{"formula": "InCs2Cl5", "sg": "I4mm, no. 107", "case": "neutral cesium monovacancy, supercell size: 32 atoms", "xc": "DFT (r2SCAN)", "net μ_spin per cell [Bohr magnetons]": 0.999, "highest spin moment of any atom [Bohr magnetons]": 0.053}
{"formula": "manganese monoboride (MnB)", "sg": "Cmcm, no. 63", "xc": "r2SCAN+rVV10", "density of states within about 0.4 eV of the Fermi energy [states/eV per atom]": 0.348, "degree of spin polarisation around EF [%]": 8.34, "highest spin moment of any atom [Bohr magnetons]": 2.213}
{"formula": "Cd2RaP2", "sg": "P-3m1, no. 164", "case": "(11-20) facet, t_film = 11.0 Å", "xc": "N12-SX", "conduction band minimum below the vacuum level [eV]": 2.7}
{"formula": "CuRh9Mn2", "sg": "P4/mmm, no. 123", "case": "neutral rhodium monovacancy (site 3 of 4), supercell size: 48 atoms", "xc": "r2SCAN+rVV10", "remark": "doubtful", "net μ_spin per cell [Bohr magnetons]": 26.38}
{"formula": "L21 AlFeCo2", "case": "cadmium atom occupying an aluminum lattice site, 1 out of 8", "xc": "r2SCAN+rVV10", "density of states within about 0.4 eV of the Fermi energy [states/eV per atom]": 0.463, "degree of spin polarisation around EF [%]": -22.12, "highest spin moment of any atom [Bohr magnetons]": 2.966}
{"formula": "pyrochlore bismuth platinate", "case": "cadmium atom occupying a bismuth lattice site, 1 out of 8", "xc": "hybrid DFT (HSE06)", "remark": "doubtful: it includes the strain energy of another functional's geometry", "substitution energy [eV]": 0.3}
{"formula": "NiNaRb2F6", "sg": "Fm-3m, no. 225", "case": "(110) facet, t_film = 11.8 Å", "xc": "DFT (r2SCAN)", "IP [eV]": 6.2}
{"formula": "Pd5NiCo6Fe3", "sg": "Cm, no. 8", "xc": "DFT (PBEsol)", "net magnetization [μB per atom]": 1.4}
{"formula": "Na3Cs3As2", "sg": "R-3m, no. 166", "case": "neutral sodium monovacancy, vs. pure elements, 32 atoms/cell", "xc": "DFT (PBEsol)", "formation energy [eV]": 1.1}
{"formula": "MnYSiN", "sg": "P4/nmm, no. 129", "case": "(100) facet, t_film = 5.4 Å", "xc": "hybrid DFT (HSE06)", "net magnetization [μB per atom]": 0.9}
{"formula": "La4PdAg3", "sg": "P4/mmm", "case": "(110) surface, 10.6 Å film", "xc": "AM05", "remark": "doubtful: it includes the strain energy of another functional's geometry", "surface energy per unit area [J/m²]": 0.9}
{"formula": "Pt2IrBa6", "sg": "R-3, no. 148", "xc": "v2-sregTM", "density of states within about 0.4 eV of the Fermi energy [states/eV per atom]": 0.687}
{"formula": "CoNb3S6", "sg": "P6322", "case": "Sn substituting for Nb (site 1 of 2), 1 in 12", "xc": "r2SCAN+SOC", "remark": "doubtful: it includes the strain energy of another functional's geometry", "substitution energy [eV]": 5.2}
{"formula": "Ag2Y2TeS3", "sg": "Cm, no. 8", "xc": "DFT (r2SCAN)", "average distance from S to its 5 nearest neighbors [Å]": 2.727, "average distance from Te to its 5 nearest neighbors [Å]": 2.947}
{"formula": "YAcNa2S4", "sg": "P2/m, no. 10", "case": "phosphorus atom occupying a sulfur lattice site (next to 2 Ac, 3 Na and 1 Y), 1 out of 16", "xc": "DD-r2SCANH", "remark": "doubtful", "computed largest spacing between adjacent energy levels near the Fermi level [eV]": 1.795}
{"formula": "6H-carborundum", "sg": "P6_3mc, no. 186", "xc": "DD-RSH-CAM", "computed largest spacing between adjacent energy levels near the Fermi level [eV]": 3.221, "computed energy gap between occupied and unoccupied states [eV]": 3.221, "experiment": "band gap = 2.9 eV (6H)"}
{"formula": "Zr7C3N4", "sg": "C2/m, no. 12", "case": "sulfur atom occupying a nitrogen lattice site (site 1 of 2), 1 out of 12", "xc": "DFT (r2SCAN)", "density of states within about 0.4 eV of the Fermi energy [states/eV per atom]": 0.257}
{"formula": "MoSi2-type Au2Al", "sg": "I4/mmm", "case": "Cu substituting for Al, 1 in 9", "xc": "hybrid DFT (HSE06)", "substitution energy [eV]": 0.7}
{"formula": "In3AgRh2Y3", "sg": "P31m, no. 157", "xc": "DFT (PBEsol)", "density of states within about 0.4 eV of the Fermi energy [states/eV per atom]": 0.614}
{"formula": "Cd4SnGeO8", "sg": "C2/m", "xc": "HISS", "computed largest spacing between adjacent energy levels near the Fermi level [eV]": 2.741, "computed energy gap between occupied and unoccupied states [eV]": 2.741}
{"formula": "NbCrN", "sg": "P4/nmm", "case": "W substituting for Nb, 1 in 8", "xc": "PBEsol+DMFT", "largest local d moment surviving at long times in the paramagnet [Bohr magnetons]": 0.150, "largest instantaneous d-shell magnetic moment [Bohr magnetons]": 1.909}
{"formula": "TiS2", "sg": "I41/amd", "case": "In substituting for Ti, 1 in 8", "xc": "MACE-MPA-0 (machine-learned potential)", "substitution energy [eV]": 3.2}
{"formula": "ZrCo6Si4", "sg": "P-6m2, no. 187", "case": "neutral silicon monovacancy (9-fold site), supercell size: 33 atoms", "xc": "hybrid DFT (HSE06)", "density of states within about 0.4 eV of the Fermi energy [states/eV per atom]": 0.289}
{"formula": "LaRhSn3", "sg": "I4mm", "case": "(100) surface, 7.1 Å film", "xc": "DFT (PBEsol)", "surface energy per unit area [J/m²]": 0.9}
{"formula": "W4Ni3", "sg": "Cm", "xc": "DFT (PBEsol)", "V/N [Å^3/atom]": 14}
{"formula": "AuYMg2", "sg": "F-43m, no. 216", "case": "neutral yttrium on the magnesium site (next to 4 Mg and 4 Y), vs. pure elements, 32 atoms/cell", "xc": "DFT (r2SCAN)", "formation energy [eV]": 0.9}
{"formula": "Al2CuAu4Mg", "sg": "R-3m, no. 166", "case": "(10-10) facet, t_film = 6.4 Å", "xc": "r2SCAN+D3(BJ)-ATM", "remark": "doubtful: the cells may differ in a second way, such as a distortion that only some of them made, so their differences needn't come from the stated change", "density of states within about 0.2 eV of the Fermi energy [states/eV per atom]": 0.302}
{"formula": "Sn2FeNb6", "sg": "P31m, no. 157", "case": "antimony atom occupying a tin lattice site, 1 out of 6", "xc": "HISS", "density of states within about 0.4 eV of the Fermi energy [states/eV per atom]": 0.426}
{"formula": "TiZnGa", "sg": "P-6m2", "case": "(11-20) surface, 4.2 Å film", "xc": "HSEsol", "computed band gap Eg [eV]": 0.0}
{"formula": "CuRh6Mg5", "sg": "Immm, no. 71", "xc": "DFT (PBEsol)", "density of states within about 0.4 eV of the Fermi energy [states/eV per atom]": 0.899, "isotropic shear modulus μ (Hill approximation) [GPa]": 65.20, "E_VRH [GPa]": 168.9, "Poisson's ratio (Voigt–Reuss–Hill average)": 0.295, "longitudinal acoustic velocity (polycrystalline average) [km/s]": 5.367, "polycrystalline shear wave velocity [km/s]": 2.892}
{"formula": "BiSn2Au3", "sg": "P2_1/m, no. 11", "case": "(010) facet, t_film = 4.2 Å", "xc": "DFT (PBEsol)", "surface energy per unit area [J/m²]": 0.5}
{"formula": "Mg2Cd2SeTe3", "sg": "Pm", "xc": "DFT (r2SCAN)", "a-axis lattice constant [Å]": 7.388, "cell length b [Å]": 4.521, "cell parameter along the c axis [Å]": 7.817, "crystallographic density Dx [g/cm3]": 4.676, "average nearest-neighbor distance ⟨dNN⟩ [Å]": 2.713, "β angle of the conventional unit cell [degrees]": 90.16}